Within PBEsol, ordered Si<sub>0.5</sub>Ge<sub>0.25</sub>Sn<sub>0.25</sub> in No. 42 is found to have a Voigt–Reuss–Hill shear modulus of 32.49 GPa, an E<sub>Hill</sub> of 83.48 GPa, a Poisson's ratio from the Hill-averaged bulk and shear moduli of 0.285, a Vickers hardness H<sub>V</sub> from an empirical formula of 4.906 GPa, a polycrystalline longitudinal elastic wave velocity v<sub>l</sub> of 5.148 km s⁻¹ and a v<sub>t</sub> (polycrystal) of 2.825 km s⁻¹.